Computed values

We ran r2SCAN+D3(BJ) on monoclinic SbS (C2/c) (at 3 GPa) and found that its calculated band gap is 0.4 eV.